Formula  Theory  Highest zone-centre vibration of the computed cell [cm⁻¹]
α-beryllium diiodide  r²SCAN+D3(BJ)  497.7